hafnon (HfSiO₄), La–Si defect pair (La_{Hf}–Si_{Hf}), in the q = -1 charge state by r2SCAN (remark: such values missed their lab check) -> O 1s binding energy shift from the defect-free crystal in the initial-state approximation, for one atom 1.3 Å from the defect centre (lower value of 2 site types at this distance) 0.05 eV, O 1s BE shift vs. defect-free bulk in the initial-state approximation (single atom 1.3 Å from the defect centre, higher-valued of 2 environments at this distance) 0.23 eV, initial-state O 1s core-level shift ΔE_B with respect to the perfect crystal for the atom at 2.5 Å from the defect centre 0.71 eV, initial-state O 1s core-level shift ΔE_B with respect to the perfect crystal for the atom at 2.7 Å from the defect centre -0.69 eV, initial-state O 1s core-level shift ΔE_B with respect to the perfect crystal for the atom at 2.9 Å from the defect centre -1.33 eV, initial-state O 1s core-level shift ΔE_B with respect to the perfect crystal for the atom at 3.0 Å from the defect centre -0.72 eV
an O vacancy near the interface of Al-doped HfO2/SiO2 on Si(001), 0.2 Å into the amorphous HfO2 from interface 3, the second interface of SiO2 with HfO2, total charge 0, reaction: the O vacancy + H2 → 2 H on its cations by RPBE (remark: one path at one site in one model; may include a change elsewhere in the stack; not checked against measurements) -> activation energy of the forward reaction 0.39 eV, reverse barrier 0.25 eV, total-energy change from initial to final state 0.14 eV
formation of [Ge(H₃SiO₄)₂(OH)₃]⁻ from [Ge(H₃SiO₄)₂(OH)₂] and H₂O in aqueous solution with release of H⁺, ligand, in any protonation state: silicate by r2SCAN-D4/SMD//B3LYP-D4 with no outer waters and a literature proton hydration energy (remark: the same calculation in ωB97M-V/SMD missed its lab check; the method's mean absolute error on like measurements is 4.0 log units) -> acidity constant pK_a at 25 °C 5.9
Cd substituting for Al at the Σ9 (221)[11̄0] symmetric tilt grain boundary in fcc Al, one Cd atom per 0.48 nm² of GB area, tension normal to the GB at 0 K, lateral lattice parameters fixed, 80-site bicrystal, minimum width 5.6 Å, GB spacing 14 Å by RPBE (remark: not checked against measurements; a rearranged structure's, as its atoms slid first; usually a few % past an instability) -> ideal tensile strength σ_max (peak normal stress) 6.2 GPa
interstitial N at the coincidence interface of Si-terminated NiSi2(111) with N-terminated TiN(111), A = 0.88 nm² per solute, coincidence lattice of 7:12 surface meshes, azimuthal rotation 10.9°, TiN strained by -2.8% and -2.8% by RPBE (remark: not checked against measurements; an idealized interface, with no sites tried inside the TiN) -> ground-state-site segregation energy from an interstitial site in bulk NiSi₂ (negative if energetically favourable) -1.86 eV
monoclinic ZrO₂ (space group P2₁/c), Ba dopant on a Zr site (Ba_{Zr}), charge -1, spin 1/2, about C1 symmetry, nucleus: O with 1 O at 2.05 Å and 4 Zr at 2.14 to 2.74 Å, with the most spin by HSE06 (remark: this charge is never the stable one) -> PAW-sphere p spin population of the atom 0.447 electrons
SiC (space group P6₃mc), Mo_Si at the Si core of the vacancy-type Frank partial dislocation, 4H polytype, b = 1/4[0001], u = ⟨11-20⟩, stacking-fault plane (0001), lowest-energy core model found, linear defect density 1 per 12.3 Å by dielectric-dependent r2SCAN hybrid on r2SCAN geometries (remark: the same calculation in r2SCAN missed its lab check in Si) -> defect–dislocation interaction energy at defect charge q = 0, with attraction counted as positive 1.43 eV
polar orthorhombic (Pca21) Hf0.5Zr0.5O2 with Ba on 3.12% of the cation sites and compensating vacancies on 1.56% of the O sites, clamped to the polar phase's (001) plane at 0% biaxial strain, in its own lowest orientation, one quasi-random Zr16Hf15BaO63 cell by HSE06 on r2SCAN+rVV10 geometries (remark: not checked against measurements) -> energy relative to the polar o-phase (Pca2_1) film 0.0 meV per formula unit
vitreous MgAl₂O₄, one N2 molecule, TS geometry at one supercell's bottleneck, centred 1.59 Å from the nearest atom of the empty host, with a closest N–Mg contact of 2.17 Å by r2SCAN+rVV10 (remark: a learned potential made the glass; bonds of the glass change; what the saddle joins is unconfirmed; a lower path may be missing; the top is approximate, as no saddle converged) -> overall charge on the molecule by Bader partitioning -0.19 e, molecular bond length d 1.115 Å, largest single-atom displacement of the glass network 1.12 Å, strain energy stored in the glass 2.79 eV
amorphous gallium-zinc oxide (1:1 Ga:Zn), O atom (bonded to 1 Ga and 2 Zn; 3.01 Å from the defect) at an O vacancy (charge +2; the missing O was bonded to 2 Ga and 1 Zn; nearest metals Zn at 2.5 Å, Ga at 2.9 Å, Ga at 2.9 Å, Zn at 2.9 Å and Ga at 3.1 Å) by r2SCAN (remark: not checked against measurements; a learned potential made the glass; includes a lasting rearrangement of the glass; without the cell's charged background, about 0.2 eV higher per unit of positive charge; with the core hole its sign may differ) -> ΔE_B(O 1s, initial state) with respect to the pristine-film O average -0.50 eV, initial-state O 1s core-level shift (CLS) from the same atom's binding energy in the pristine structure -0.01 eV
In adatom on a freestanding 1T-phase SnSe₂ monolayer by r2SCAN+rVV10 + SOC (remark: a shallow level, mostly set by the cell's size; depends on the cell's size; such values missed their lab check) -> trap level E_t − E_v (0/+) 0.73 eV, trap depth E_c − E_t (0/+) 0.34 eV, ε(+1/0) − E_vac -5.56 eV
orthorhombic Hf0.5Zr0.5O2 between TiN(111) electrodes with 5.6 more O per nm², O atom (bonded to 2 Hf at 2.05 to 2.30 Å and 2 Zr at 2.10 to 2.46 Å; 2.5 Å from the defect's centre; 4.1 Å into the orthorhombic Hf0.5Zr0.5O2 from the electrode's outer plane that the polarization points away from) at an O vacancy (4.0 Å into the orthorhombic Hf0.5Zr0.5O2 from the electrode's outer plane that the polarization points away from) in a stack by r2SCAN (remark: one small model of the interface; the oxide has a head-to-head domain wall) -> ground-state Bader charge of O -1.39 e, electron gain Δn at the core-hole site (bands within ~1 eV of E_F) 0.00
HCHO adsorbed on Ru(0001) precovered with trimethylenemethane at 2.9 per nm², 1.02 nm² cell, tmm: trimethylenemethane by RPBE//rev-vdW-DF2 (remark: the same calculation in rev-vdW-DF2 missed its lab check on clean surfaces) -> binding energy to the surface (negative if bound) 0.19 eV, ΔE_ads relative to the clean surface (positive = weaker adsorption) 0.78 eV
alpha-Al₂O₃ (space group R3̄c), Ge–La defect pair (Ge_{Al}–La_{Al}), charge -1, atom: O with 2 Al at 1.79 to 1.90 Å, 1 La at 2.13 Å and 1 Ge at 2.20 Å, 2.1 Å from the defect by HSE06 ΔSCF on r2SCAN geometries (remark: such values missed their lab check) -> O 1s core-level binding energy shift from the defect-free crystal -1.63 eV
amorphous InGaZnO4 of low density (4.75 g/cm³), O atom (neighbours Zn at 1.83 Å (which has 3 O), In at 2.15 Å (6 O), In at 2.20 Å (6 O)), defect-free, quenched sample 8, 1 eV broadening, energy scale calibrated to ZnO's measured peak by LAK with a full core hole on r2SCAN geometries (remark: not checked against measurements; a learned potential made the glass) -> cross section at the 1st of 3 maxima in the O K-edge NEXAFS spectrum 0.87 Mb, σ_peak (O K-edge, 2nd of 3 peaks) 0.73 Mb, σ_peak (O K-edge XAS, peak 3 of 3) 0.46 Mb
the reaction (CH3)2NNH2* → CH3N(CH2)NH2* + H* on Rh(111) precovered with 6.0 Cl per nm², 1.01 nm² cell by harmonic transition-state theory on RPBE//rev-vdW-DF2 (remark: any barrier to entering the layer is left out; may be too fast, as any rise to the separated fragments isn't counted) -> base-10 logarithm of the reaction probability per incident gas molecule at 300 °C, if not blocked by the layer -12.9
rutile-phase TiO₂(110) without adsorbates, reaction H2O → OH* + H* (dissociative adsorption), 1.15 nm² simulation cell by r2SCAN+rVV10 (remark: sensitive to the slab's thickness) -> TS distance between the H and O atoms that become bonded 1.21 Å, TS distance between the O and Ti atoms that become bonded 2.01 Å, TS bond length of the H–O bond that is cleaved 1.23 Å, lower limit of the transition-state imaginary frequency 815 cm-1
In on Hf's site near the interface of amorphous HfO2 on amorphous In3GaZn2O8, 2.1 Å into the amorphous HfO2 from interface 2, at a site bonded to 7 O by HSE06 (remark: one site in one model; this method missed its lab check) -> isotropic O-17 hyperfine coupling constant of the atom with the largest spin density, charge state 0 -48.0 MHz
an O vacancy in amorphous In-Ga-Sn-Zn oxide (In:Ga:Sn:Zn = 2:1:1:2), 22 sampled sites that can trap electrons, Fermi level at the conduction band minimum by HSE06 (relaxed in HSE06) (remark: a learned potential made the glass; not checked against measurements) -> fraction of sites for which q = +2 is the stable charge state 91 %, fraction of sites for which q = 0 is the stable charge state 9 %
amorphous SiO2 with 2.1 OSiMe3 and 2.1 OH per nm², O atom (in C11H20O2; bonded to H and C; donating an H bond to O) of reacted 2,2,6,6-tetramethyl-3,5-heptanedione (enol) (turned into C12H23O2 (with CH3 from the slab, on Si)), coverage 0.69 per nm² by HSE06 ΔSCF on r2SCAN+rVV10 geometries (remark: its lab check passed, but had no case like this; one small patch, and a learned potential made the glass; the surface is metastable, as it has a lower form; other products may be lower) -> E_B(O 1s) (adsorbate-free surface E_vac = 0, calibrated to one experimental line) 537.38 eV, O 1s binding energy shift relative to the substrate peak -0.16 eV
wurtzite ZnO(101̄0) fluorinated to 11.9 F/nm², surface Zn atom (bonded to 2 F and O, and to Cl of the adsorbate; 1.2 Å below the adsorbate-free surface's top heavy atom) beside reacted ZrCl4 (split into Cl3F2Zr (with F2 from the slab, on O and Zn) and Cl (on Zn)), adsorbate coverage of 0.75 per nm² by PBEsol ΔSCF on r2SCAN+rVV10 geometries (remark: its lab check passed, but had no case like this; the surface is metastable, as it has a lower form; other products may be lower) -> Zn 2p3/2 binding energy shift relative to the substrate peak 0.69 eV
OsAl (space group Pm3̄m), unsupported nanowire of diameter 0.59 nm with its axis along [100], made, 6 atoms per unit cell, composition Al₃Os₃ by PBEsol on rescaled r2SCAN geometries (remark: its moments gain little, and may vanish with more k-points) -> density of states at the Fermi level 1.07 states/(eV atom)
θ-TaN(0001) with 1 ML NH on the bulk-continuation N sites, reaction N-H* + InMe3 → N-InMe2* + CH4 (first ligand exchange), 0.89 nm² simulation cell by transition-state theory on rev-vdW-DF2//r2SCAN+rVV10 (remark: r2SCAN+rVV10 missed its lab check on barriers; a structure isn't fully relaxed; its electronic state is in doubt) -> log10[k(100 °C)/s⁻¹], starting from the adsorbed state 1.6, log10[k(200 °C)/s⁻¹], starting from the adsorbed state 3.9, log10[k(300 °C)/s⁻¹], starting from the adsorbed state 5.5, log10[k(400 °C)/s⁻¹], starting from the adsorbed state 6.6
reaction Ir(MeCp)(cod)* → Ir(cod)* + (MeCp)* on Ir(111) precovered with 5.6 NH per nm², 1.61 nm² cell, cod: 1,5-cyclooctadiene by harmonic transition-state theory on RPBE//rev-vdW-DF2 (remark: the layer has a lower arrangement that the search missed; the search may have missed a lower arrangement of the layer; DFT didn't follow the whole path; may be too fast, as any rise to the separated fragments isn't counted; the reactant is unbound in this method, so this means little) -> log10 k_fwd (s⁻¹) at 200 °C -16.1, log10 k_fwd (s⁻¹) at 300 °C -11.2, log10 k_fwd (s⁻¹) at 400 °C -7.7